Calculated properties

Li3Fe2O5 in Immm was studied in r2SCAN, where its max. atomic moment equals 3.43 μB, its saturation magnetisation μ_0M_s equals 0.00 T, its modulus of the electron spin polarization P(E<sub>F</sub>) equals 0.0 % and its ferromagnetic stabilization energy relative to the lowest competing magnetic order equals -79 meV per magnetic atom. Within r2SCAN, LiPaF6 in Fm-3m is found to have a ΔH<sub>f</sub> of -3.82 eV/atom. Within HSE06, PbPtS in R3 is found to have a magnetization M of 0.00 μB/atom. Li<sub>5</sub>NiCuSi<sub>2</sub> in P3m1 was studied in r2SCAN, where its decomposition energy (negative if stable) equals 38 meV per atom and its electronic density of states at the Fermi level N(E<sub>F</sub>) equals 0.43 per eV per atom. AlGeTe in R-3m was studied in r2SCAN+rVV10, where its electron DOS mass equals 0.14 m0, its electron effective mass in the lightest direction equals 0.08 m0, its m*<sub>e</sub> along the heaviest axis equals 0.47 m0, its interband spacing to the next-higher band at the electron band edge equals 1.17 eV, its hole density-of-states effective mass equals 0.54 m0 and its smallest principal effective mass of holes equals 0.15 m0. Within HSE06+D3, Ta<sub>2</sub>O<sub>5</sub> in C2/m is found to have a calculated band gap E<sub>g</sub> of 3.86 eV. Experiment gives Ta2O5 (phase not stated) a band gap of 3.9 eV. Na<sub>2</sub>B<sub>2</sub>Se<sub>7</sub> in C2/c was studied in r2SCAN+rVV10, where its lowest zone-centre optical mode frequency equals 39 cm⁻¹ and its maximum phonon frequency ω<sub>max</sub> at Γ (with NAC) equals 683 cm⁻¹. Ba<sub>2</sub>TiPoO<sub>6</sub> in Fm-3m was studied in r2SCAN, where its electron DOS mass equals 4.44 m0, its electron effective mass in the lightest direction equals 2.05 m0, its m*<sub>e</sub> along the heaviest axis equals 2.05 m0, its interband spacing to the next-higher band at the electron band edge equals 0.16 eV, its hole density-of-states effective mass equals 1.07 m0 and its smallest principal effective mass of holes equals 0.43 m0.